Compound	Space group	Functional	Result
Zn2BiSb3	P4_1, tetragonal	r²SCAN	volume per atom 32.2 Å³/atom
Lu2CrSbO7	Imma, orthorhombic	r2SCAN+U	shear modulus μ 116 GPa; Young's modulus 291 GPa
Tl3ZrSnSe4I	P2_1, monoclinic	r2SCAN+rVV10	net spin moment 0.00 Bohr magnetons per atom
LiCu2S2	I-42d	r2SCAN, for the best-conducting or the mean polarisation	energy ħω_pl of the lowest plasma resonance (highest-conductivity or mean polarisation) 1.84 eV